{"formula": "foordite SnNb2O6", "xc": "HSE06 hybrid DFT", "calculated smallest direct gap [eV]": 2.649}
{"formula": "hexagonal InBr2I", "sg": "P6_3/mmc", "xc": "rSCAN", "calculated smallest direct gap [eV]": 1.758}
{"formula": "orthorhombic C2N2S2Se", "sg": "Pnma", "xc": "evGW0@PBEsol", "calculated smallest direct gap [eV]": 4.585}
{"formula": "triclinic LiBaBiICl5", "sg": "P1", "xc": "TASK", "calculated smallest direct gap [eV]": 4.652}
{"formula": "monoclinic ordered Al0.75Ga0.25O", "sg": "C2", "case": "ε_biax = +2% in the (001) plane", "xc": "HSE12", "calculated smallest direct gap [eV]": 4.061, "median energy of the optical transitions [eV]": 8.444}
{"formula": "hexagonal W2MoSe6", "sg": "P-6m2", "case": "P = 0.5 GPa", "xc": "r2SCAN+rVV10", "calculated smallest direct gap [eV]": 1.356}
{"formula": "rhombohedral RbK2Cu3Bi2", "sg": "R-3m", "xc": "HSE06 hybrid DFT", "calculated smallest direct gap [eV]": 1.732, "shear modulus (Hill average) [GPa]": 9.70, "Young's modulus (Hill average) [GPa]": 24.70, "elastic constant C11 [GPa]": 30.97, "elastic constant C12 [GPa]": 10.48, "elastic constant C13 [GPa]": 11.94}
{"formula": "monoclinic Cd2Ge3O8", "sg": "C2/m", "case": "[100] axis strained uniaxially by +2.4%", "xc": "HSE06 hybrid DFT", "calculated smallest direct gap [eV]": 3.556}
{"formula": "tetragonal ordered Sr0.5Ca0.5F2", "sg": "P4/mmm", "case": "ε_biax = -3% in the (001) plane", "xc": "HSE06 hybrid DFT", "calculated smallest direct gap [eV]": 9.217, "hole mass (harmonic mean over directions) [m_e]": 2.005, "mean in-plane stress, positive in tension [GPa]": -5.072}
{"formula": "monoclinic ordered In0.6Ga0.4As", "sg": "C2", "xc": "r2SCANh", "calculated smallest direct gap [eV]": 0.824}
{"formula": "tetragonal Sn2Si5C", "sg": "I-4", "xc": "PBE0", "calculated smallest direct gap [eV]": 1.526}
{"formula": "ScF3", "sg": "P63/mmc", "xc": "HSE06 hybrid DFT", "calculated smallest direct gap [eV]": 7.554}